| compound | space group | system | method | result |
|---|---|---|---|---|
| orthorhombic Cd₂Zn₂S₃Se | #35 | ε = +3.6% along [010], all other strain components zero | DFT-r2SCAN | average nearest-neighbor distance ⟨dNN⟩ 2.446 angstrom; minimum distance from Zn to its nearest neighbors 2.382 angstrom; maximum distance from Zn to its first-shell neighbors 2.503 angstrom |
| cubic Cs₂NaAlF₆ | #225 | +2% (001) biaxial strain, out-of-plane dimension fixed | DFT-HSE06 | average nearest-neighbor distance ⟨dNN⟩ 2.162 angstrom; minimum distance from Al to its nearest neighbors 1.841 angstrom; maximum distance from Al to its first-shell neighbors 1.844 angstrom |
| ZnGe | P-1 | on the lattice of AlGe | DFT-PBEsol | average nearest-neighbor distance ⟨dNN⟩ 2.483 angstrom; mean bond length between the Zn site and its 7 nearest neighbours 2.781 angstrom |
| Na2TiTeO6 | R3 | -2.4% biaxial strain in the (0001) plane, other dimensions held | DFT-HSE06 | average nearest-neighbor distance ⟨dNN⟩ 1.967 angstrom; minimum distance from Ti to its nearest neighbors 1.894 angstrom; maximum distance from Ti to its first-shell neighbors 2.005 angstrom |
| MgGeZn3O5 | Imm2 | on the lattice of MgCdZn3O5 | DFT-r2SCAN | average nearest-neighbor distance ⟨dNN⟩ 1.994 angstrom; mean bond length between the Ge site and its 4 nearest neighbours 2.186 angstrom |
| Zr2SSeTe2 | P3m1 | on the lattice of Mo2SSeTe2 | r2SCAN+D3(BJ) | average nearest-neighbor distance ⟨dNN⟩ 2.718 angstrom; mean bond length between the Zr site and its 6 nearest neighbours 2.729 angstrom |
| fcc iridium | #225 | +1.6% (111) biaxial strain, out-of-plane dimension fixed | DFT-r2SCAN | average nearest-neighbor distance ⟨dNN⟩ 2.734 angstrom; minimum distance from Ir to its nearest neighbors 2.734 angstrom; maximum distance from Ir to its first-shell neighbors 2.762 angstrom |
| hexagonal WMo₃S₈ | #187 | [11̄00], [0001] shear strain component = +3.38% | r2SCAN+D3(BJ) | average nearest-neighbor distance ⟨dNN⟩ 2.400 angstrom; minimum distance from S to its nearest neighbors 2.398 angstrom; maximum distance from S to its first-shell neighbors 2.406 angstrom |
| orthorhombic Nb₂CSi | #44 | in the W₂CSi lattice | DFT-r2SCAN | average nearest-neighbor distance ⟨dNN⟩ 2.201 angstrom; mean bond length between the Nb site and its 2 nearest neighbours 2.365 angstrom |
| CsTiO6Br | P312 | on the lattice of CsTiO6I | DFT-r2SCAN | average nearest-neighbor distance ⟨dNN⟩ 1.978 angstrom; mean bond length between the Br site and its 6 nearest neighbours 1.814 angstrom |
| cubic MgHfIrZn | #216 | in the MgTiIrZn lattice | DFT-r2SCAN | average nearest-neighbor distance ⟨dNN⟩ 2.697 angstrom; mean bond length between the Hf site and its 8 nearest neighbours 2.697 angstrom |
| orthorhombic RbAg₂F₃ | #71 | in the RbNa₂F₃ lattice | DFT-PBEsol | average nearest-neighbor distance ⟨dNN⟩ 2.337 angstrom; mean bond length between the Ag site and its 5 nearest neighbours 2.326 angstrom |
| cubic indium phosphide | #225 | in the ScP lattice | DFT-r2SCAN | average nearest-neighbor distance ⟨dNN⟩ 2.659 angstrom; mean bond length between the In site and its 6 nearest neighbours 2.659 angstrom |
| tetragonal AgCuHgPbTe₄ | #82 | in the AgCuHgGeTe₄ lattice | DFT-r2SCAN | average nearest-neighbor distance ⟨dNN⟩ 2.604 angstrom; mean bond length between the Pb site and its 4 nearest neighbours 2.858 angstrom |
| hexagonal Au₂C | #194 | in the Au₂B lattice | DFT-PBEsol | average nearest-neighbor distance ⟨dNN⟩ 2.293 angstrom; mean bond length between the C site and its 6 nearest neighbours 2.293 angstrom |
| cubic NiAgGaAl | #216 | in the NiCuGaAl lattice | DFT-r2SCAN | average nearest-neighbor distance ⟨dNN⟩ 2.520 angstrom; mean bond length between the Ag site and its 8 nearest neighbours 2.520 angstrom |
| orthorhombic PtBiTe | #31 | ε = +2.4% along [001], all other strain components zero | DFT-r2SCAN | average nearest-neighbor distance ⟨dNN⟩ 2.781 angstrom; minimum distance from Pt to its nearest neighbors 2.770 angstrom; maximum distance from Pt to its first-shell neighbors 2.831 angstrom |
| monoclinic MgCdZn₂TeSe₃ | #8 | [010], [001] shear strain component = +0.75% | DFT-r2SCAN | average nearest-neighbor distance ⟨dNN⟩ 2.530 angstrom; minimum distance from Zn to its nearest neighbors 2.465 angstrom; maximum distance from Zn to its first-shell neighbors 2.638 angstrom |
| tetragonal ZrTiCo₂Cu₂In₂ | #115 | +1.6% (110) biaxial strain, out-of-plane dimension fixed | DFT-r2SCAN | average nearest-neighbor distance ⟨dNN⟩ 2.688 angstrom; minimum distance from In to its nearest neighbors 2.656 angstrom; maximum distance from In to its first-shell neighbors 3.173 angstrom |
| orthorhombic AgCNS | #58 | +1.5% (001) biaxial strain, out-of-plane dimension fixed | DFT-HSE06 | average nearest-neighbor distance ⟨dNN⟩ 1.548 angstrom; minimum distance from C to its nearest neighbors 1.158 angstrom; maximum distance from C to its first-shell neighbors 1.158 angstrom |
| rhombohedral B₅PAsSb₃ | #160 | +1.5% (101̄0) biaxial strain, out-of-plane dimension fixed | DFT-HSE06 | average nearest-neighbor distance ⟨dNN⟩ 2.121 angstrom; minimum distance from B to its nearest neighbors 1.958 angstrom; maximum distance from B to its first-shell neighbors 2.310 angstrom |
| NaSe | R3m | on the lattice of NaS | DFT-HSE06 | average nearest-neighbor distance ⟨dNN⟩ 2.629 angstrom; mean radius of the first coordination shell around the selenium site 2.420 angstrom |
| tetragonal AuNi₂Zn | #119 | in the AuCu₂Zn lattice | DFT-r2SCAN | average nearest-neighbor distance ⟨dNN⟩ 2.671 angstrom; mean bond length between the Ni site and its 12 nearest neighbours 2.675 angstrom |
| Hf2V2C3N | Pmmm | on the lattice of Hf2Ta2C3N | DFT-r2SCAN | average nearest-neighbor distance ⟨dNN⟩ 2.209 angstrom; mean bond length between the V site and its 6 nearest neighbours 2.270 angstrom |
| tetragonal SnSi₇ | #121 | -3% (001) biaxial strain, out-of-plane dimension fixed | DFT-r2SCAN | average nearest-neighbor distance ⟨dNN⟩ 2.336 angstrom; minimum distance from Sn to its nearest neighbors 2.513 angstrom; maximum distance from Sn to its first-shell neighbors 2.513 angstrom |
| Pb3SnSeTe3 | P4/mmm | +3% biaxial strain in the (001) plane, other dimensions held | DFT-r2SCAN | average nearest-neighbor distance ⟨dNN⟩ 3.176 angstrom; minimum distance from Te to its nearest neighbors 3.186 angstrom; maximum distance from Te to its first-shell neighbors 3.306 angstrom |
| tetragonal BeZnGe₂As₄ | #121 | in the BeZnSn₂As₄ lattice | DFT-r2SCAN | average nearest-neighbor distance ⟨dNN⟩ 2.422 angstrom; mean bond length between the Ge site and its 4 nearest neighbours 2.547 angstrom |
| tetragonal Ti₃C₂N | #139 | in the Zr₃C₂N lattice | DFT-r2SCAN | average nearest-neighbor distance ⟨dNN⟩ 2.324 angstrom; mean bond length between the Ti site and its 6 nearest neighbours 2.335 angstrom |
| stannite-type Cu₂HgSnTe₄ | - | [110], [001] shear strain component = +2.25% | DFT-r2SCAN | average nearest-neighbor distance ⟨dNN⟩ 2.640 angstrom; minimum distance from Hg to its nearest neighbors 2.846 angstrom; maximum distance from Hg to its first-shell neighbors 2.848 angstrom |
| tetragonal FrRb₂TaO₄ | #121 | +2% (001) biaxial strain, out-of-plane dimension fixed | DFT-r2SCAN | average nearest-neighbor distance ⟨dNN⟩ 2.292 angstrom; minimum distance from Rb to its nearest neighbors 2.812 angstrom; maximum distance from Rb to its first-shell neighbors 2.812 angstrom |
| orthorhombic InB₃Sb₂As₂ | #38 | -4.5% (001) biaxial strain, out-of-plane dimension fixed | DFT-r2SCAN | average nearest-neighbor distance ⟨dNN⟩ 2.180 angstrom; minimum distance from In to its nearest neighbors 2.430 angstrom; maximum distance from In to its first-shell neighbors 2.607 angstrom |
| orthorhombic Ba₂Au₂Sn | #71 | +3% (100) biaxial strain, out-of-plane dimension fixed | DFT-r2SCAN | average nearest-neighbor distance ⟨dNN⟩ 3.191 angstrom; minimum distance from Ba to its nearest neighbors 3.479 angstrom; maximum distance from Ba to its first-shell neighbors 4.259 angstrom |